r2SCAN+rVV10 gives UPm2Rb2S6 (C2/m) a size of the spin moment μS per uranium atom with spin-orbit interaction, neglecting 4f moments of 1.78 Bohr magnetons. r2SCAN with spin–orbit coupling predicts that GaVAsO (P4/nmm) has an orbital moment μL of V with magnetisation parallel to [110] of -0.036 Bohr magnetons. DFT-r2SCAN predicts that Zn2Au2Sr3P4 (P-3m1) has a principal EFG component Vzz at the Au site of 59.7 ×10²¹ V/m², a η of the EFG at Au of 0.00, an abs(CQ) for Au of 790 MHz and a highest nuclear quadrupole resonance frequency of gold of 395 MHz. DFT-r2SCAN predicts that the 193Ir Mössbauer spectrum of Ir2NbGa (P4/mmm) has an electric quadrupole splitting at the iridium nucleus of 0.72 mm/s, a principal EFG component Vzz at the Ir site of 4.64 ×10²¹ V/m² and a η of the EFG at Ir of 0.00. r2SCAN+rVV10 predicts that AuKPTe3 (C2/m) has a principal EFG component Vzz at the Au site of -48.3 ×10²¹ V/m² and a η of the EFG at Au of 0.05. DFT-r2SCAN predicts that CuSeF (C2/m) has a site-averaged Cu spin moment (incl. induced contributions) of 0.34 Bohr magnetons. r2SCAN with HSE06 band edges gives the Fe_i defect in t-zirconia (growth conditions giving the lowest defect formation energy) (remark: further charges may be stable) a formation energy (EF = Eg/2) of 2.18 eV. DFT-r2SCAN gives HgRu2Lu3 (P4/mmm) an abs(CQ) for Hg of 94.7 MHz and a highest nuclear quadrupole resonance frequency of mercury of 47.3 MHz.